DFT results

Compound	Space group	System	Method	Remark	Result
diamond (carbon)	-	vanadium at a substitutional site, charge -1, spin 1, about Td symmetry, nucleus: C with 4 C at 1.49 to 1.56 Å, 2.57 Å from the atom with the most spin, mean of 12 alike	PBEsol on HSE06 geometries	-	isotropic ¹³C hyperfine coupling a 22.8 MHz; axial ¹³C hyperfine coupling b (A∥ = a + 2b) 1.29 MHz; net spin on the atom (in its Voronoi cell) 0.019 electrons
gallium(III) arsenide (GaAs)	F4̄3m, #216	decohesion between adjacent (111) planes, cut between atomic planes 2.46 Å apart, with Ga outermost on one side and As on the other	r2SCAN	-	traction (at a rigid opening of 0.15 Å) 9.26 GPa; traction (at a rigid opening of 0.3 Å) 14.3 GPa; traction (at a rigid opening of 0.45 Å) 16.5 GPa; traction (at a rigid opening of 0.6 Å) 17.0 GPa; traction (at a rigid opening of 0.8 Å) 16.5 GPa; traction (at a rigid opening of 1.05 Å) 14.7 GPa
a-SiO₂ with OH coverage of 4.1 nm⁻²	-	Mo atom (in Cl2Mo; bonded to 2 Cl, and to 3 O of the surface) of the adsorbed product of the step O-H* + (O)2MoCl3* → (O)3MoCl2* + HCl (earlier: MoCl5 binds at O-H and loses Cl as HCl, then the grafted group loses Cl as HCl to another O-H), coverage 0.69 per nm²	PBEsol ΔSCF on r²SCAN+rVV10 geometries	its lab check passed, but had no case like this; one small patch, and a learned potential made the glass; the surface is metastable, as it has a lower form; its calibration, in a metal, may not carry over; the product may have lower forms; about the mean of a spin-split line; functionals disagree widely; less sure for a transition metal in a compound	core-level Mo 3d5/2 binding energy (from the vacuum level of the adsorbate-free surface, calibrated to one measured line) 237.87 eV
initially bare InP(110), after adsorbing 8.2 I per nm²	-	reaction HI(g) → I(surface) + 1/2 H2(g), 1.47 nm² cell	RPBE//r²SCAN+rVV10	r2SCAN+rVV10 missed its lab check on metals; a rebuilt layer, which a real surface needn't reach	mean reaction energy (from zero up to this coverage) -0.65 eV
hydroxylated monoclinic HfO₂(001) surface (7.6 bridging OH/nm²)	-	surface Hf atom (bonded to 6 O, and to O of the adsorbate; 1.1 Å below the adsorbate-free surface's top heavy atom) beside intact adsorbed acetic acid, coverage 0.95 per nm²	r²SCAN on r²SCAN+rVV10 geometries	at best metastable, as a reacted form is lower	Bader charge of Hf (ground state) 2.63 e; Bader charge of Hf (with the core hole, counting its charge) 2.79 e
pre-reactive complex for the protonolysis reaction Ta(NH₂)Cl₄ + NH₃ → Ta(NH₂)₂Cl₃ + HCl in the gas phase	-	singlet	ωB97X-D3(BJ)	-	Ta-Cl distance (bond that the reaction breaks) 2.36 Å; Ta-Cl Mayer bond order (bond that the reaction breaks) 1.05; H-N distance (bond that the reaction breaks) 1.02 Å; H-N Mayer bond order (bond that the reaction breaks) 0.95; Ta-N distance (bond that the reaction forms) 2.36 Å; Ta-N Mayer bond order (bond that the reaction forms) 0.42
Ca-doped polar orthorhombic HfO₂ (Pca2₁) with Ca on 6.25% of cation sites and charge-compensating vacancies on 3.12% of O sites	-	(001) film at 0% biaxial strain, one quasi-random Hf30Ca2O62 cell, uniform polarization reversal with oxygen crossing the cation planes, through Pbcm	r²SCAN+rVV10	-	mean travel of the anions relative to the cations 0.696 Å; effective charge of an anion over its travel -2.00 e
wurtzite GaN	P63mc	Au on Ga's site, charge +1, spin 3/2, about C3v symmetry, nucleus: N with 4 Ga at 1.93 to 1.96 Å, 4.93 Å from the atom with the most spin, mean of 6 alike	r²SCAN on HSE06 geometries	in a test radical the isotropic part was over 25% off the all-electron value	isotropic ¹⁴N hyperfine coupling a 1.29 MHz; axial ¹⁴N hyperfine coupling b (A∥ = a + 2b) 0.61 MHz
diamond cubic elemental silicon	Fd3̄m, #227	complex formed by N in an interstitial position and As at a substitutional site, net spin 0 μB at charge +2 and 1 μB at charge +1	HISS + one-dimensional multiphonon theory with HSE06 coupling	one charge is never the lowest (negative U); the pair isn't bound at some charges; such values missed their lab check badly, and real capture can be far faster	direct multiphonon capture cross-section at 300 K (hole capture at charge +1) 1.6e-17 cm²
amorphous mixed oxide of indium, gallium and zinc in the atomic proportions 2:1:3	-	O atom (neighbours Ga at 1.84 Å (which has 4 O), Zn at 2.00 Å (4 O), In at 2.14 Å (6 O), In at 2.36 Å (6 O)), defect-free, quenched sample 5	LAK ΔSCF on r²SCAN geometries	not checked against measurements; a learned potential made the glass	core-level O 1s binding-energy shift (relative to its element's mean in the defect-free film) 0.32 eV
In-Ga-O in the amorphous phase (In:Ga at. ratio 1:5)	-	108 O atoms, defect-free, quenched sample 5	r²SCAN with semicore states	such values missed their lab check; a learned potential made the glass	mean size of the quadrupole coupling C_Q of ¹⁷O (over all) 4.87 MHz; mean size of the quadrupole coupling C_Q of ¹⁷O (over the 3 bonded to 2 metals) 5.15 MHz; mean size of the quadrupole coupling C_Q of ¹⁷O (over the 92 bonded to 3 metals) 5.14 MHz; mean size of the quadrupole coupling C_Q of ¹⁷O (over the 13 bonded to 4 metals) 2.94 MHz
zb-ZnS(110) at one H₂S per top-layer Zn, with 1/3 of the H₂S dissociated into SH and H	-	reaction S-H* + TiCl4 → S-TiCl3* + HCl (first ligand exchange), 1.22 nm² cell	transition-state theory on ωB97M-V//r²SCAN+rVV10	r2SCAN+rVV10 missed its lab check on barriers; the reference surface relaxed to a lower form	log10 of the rate constant of crossing the barrier in s⁻¹ (from the adsorbed state, 300 °C) 5.3; log10 of the rate constant of crossing the barrier in s⁻¹ (from the adsorbed state, 400 °C) 6.3
bare Al(111)	-	ordered monolayer of the phosphonic acid C12H24F3O3P (R-PO(OH)2 → RPO3H* + ½ H2, R = 12,12,12-trifluorododecyl), 4.15 molecules per nm², 2 per cell	r²SCAN+rVV10 on rev-vdW-DF2 geometries	not checked against measurements; a thicker slab binds a little more weakly	reaction energy per molecule (from the uncoated surface and the gas, negative if favourable) -3.46 eV
hydroxylated monoclinic ZrO₂(1̄11) surface (4.5 bridging OH/nm²)	-	N atom (bonded to 2 C and Hf, and to Zr of the surface; one of 2 alike) of intact adsorbed HfCp(NMe2)3, coverage 0.75 per nm²	r²SCAN on r²SCAN+rVV10 geometries	partly dissociated, with a bond stretched by over 18%; at best metastable, as a reacted form is lower; a bond of the surface opens	Bader charge of N (ground state) -1.27 e; Bader charge of N (with the core hole, counting its charge) -1.20 e; adsorbate's gain of Bader electrons with the core hole (which overstates the charge transfer) 0.19
N diffusion along the Σ5 (310)[001] symmetric tilt grain boundary in bcc Ta	-	-	PBEsol	the same calculation in r2SCAN missed its lab check	energy of the substitutional N above the most stable state of N there 0.93 eV; energy of the interstitial N above the most stable state of N there 0.00 eV
holmium-doped ZrO₂, monoclinic P21/c polymorph, 6.25% cation-site substitution, 1.56% of O sites vacant as compensation	-	stress-free, one quasi-random Zr30Ho2O63 cell	HSE06 on r²SCAN+rVV10 geometries	not checked against measurements; 4f levels left out	theoretical band gap (counting any defect levels) 5.1 eV
calcium difluoride (CaF₂)	Fm3̄m, #225	Nb substitutional on Ca	HSE06	-	distance from the Nb atom to its nearest neighbour, F (charge 0) 2.32 Å; displacement of the Nb atom from the lattice site (charge 0) 0.00 Å; distance from the Nb atom to its nearest neighbour, F (charge -1) 2.45 Å; displacement of the Nb atom from the lattice site (charge -1) 0.03 Å
the intermediate in the aqueous cleavage of the Ti-O bond of TiF3-OSi(OH)3 (a cluster model of a silicate of Ti) by F⁻	-	3 further explicit waters, etchant at 1 mol/L, a path on which the metal first binds the new group; at this point: with the bond whole and a new group other than water on the metal	B3LYP-D4/C-PCM	-	Ti-O distance (bond to the leaving group) 2.411 Å
adsorbate-free GaP(110)	-	etch step (*P)2(*PBr)GaBr → the surface without it + GaBr(g) (GaBr leaving; once the site has reacted with 1 Br2), 1.25 nm² cell	RPBE//r²SCAN+rVV10	not checked against measurements; a spin crossing wasn't calculated; a structure isn't fully relaxed; it's only for a move to another site; its electronic state is in doubt; the saddle may be that of another motion	activation barrier 2.46 eV; reverse barrier (from the adsorbed products) 1.29 eV
Si₀.₅Ge₀.₅(100)-p(2×2) buckled-dimer surface, no adsorbates	-	etch step CH2F2(g) → CH2F (on 1 Ge) + F (on 1 Si) (CH2F2 breaking its C-F bond), 1.22 nm² cell	transition-state theory on HSE06-D3(BJ)//r²SCAN+rVV10	not checked against measurements; one random arrangement of the alloy	log10 of the rate of crossing the barrier in s⁻¹ (from the gas at 1 Torr, per free site, 25 °C) -2.4; log10 of the rate of crossing the barrier in s⁻¹ (from the gas at 1 Torr, per free site, 250 °C) -0.7; log10 of the rate of crossing the barrier in s⁻¹ (from the gas at 1 Torr, per free site, 600 °C) 0.4; log10 of the rate constant of crossing the barrier in s⁻¹ (from the adsorbed state, 25 °C) 4.1; log10 of the rate constant of crossing the barrier in s⁻¹ (from the adsorbed state, 250 °C) 7.2; log10 of the rate constant of crossing the barrier in s⁻¹ (from the adsorbed state, 600 °C) 8.9
adsorbate-free NiO(100)	-	etch step *OH + *OH → *O + H2O(g) (H2O forming from OH and a neighbouring OH; once the site has reacted with 2 HF), 1.38 nm² cell	rev-vdW-DF2//r²SCAN+rVV10	not checked against measurements; no Hubbard U; other bonds change too; the initial surface may have a lower form; the reference surface relaxed to a lower form	reaction energy (to the separated products, at the best site found) 1.01 eV
ordered AlSb₀.₅As₀.₅	P4̄m2, #115	W substitutional on Al, an ordered alloy, with the pure elements as reservoirs	HSE06	a hybrid suits this metal reservoir poorly; not checked against measurements	formation energy with Fermi level in mid gap 3.96 eV; most stable charge with Fermi level in mid gap 1 e; formation energy with Fermi level at valence band top (charge +1) 3.29 eV; formation energy with Fermi level at valence band top (charge 0) 4.05 eV
SiI₂OCH(CH₃)₂* → CH₃CH(CH₃)O* + SiI₂* on Si/Ti-terminated Ti₅Si₃(0001)	-	-	r²SCAN+rVV10//rev-vdW-DF2	not checked against measurements; run without spin, with rev-vdW-DF2's change with spin added; the program warned about an electronic state	reaction energy (each species adsorbed separately) -1.16 eV
CH₃N adsorbed on Al-terminated D023-ZrAl₃(110)	-	-	rev-vdW-DF2	this method missed its lab check	formation energy (against CH4(g), NH3(g) and H2(g)) -0.11 eV